DFT results

When a two-dimensional crystal of ordered W₀.₅Mo₀.₅S₂ (C2/m) (2 layers) is calculated with DFT (PBE), the E_vac − E_CBM is 4.11 eV.
We ran DFT (r2SCAN) on the (110) surface of Ca1 Cl1 P1 Sr1 (P4/mmm) (12.1 Å film) and found that its E_vac − E_CBM is 2.45 eV.
We ran DFT (LDA) on the (110) surface of ordered SrSe₀.₅S₀.₅ (P4/mmm) (9.3 Å film) and found that its E_vac − E_CBM is 1.81 eV.
We ran hybrid DFT (HSE06) on the (0001) surface of β-trigermanium tetranitride (7.8 Å film) and found that its E_vac − E_CBM is 4.95 eV.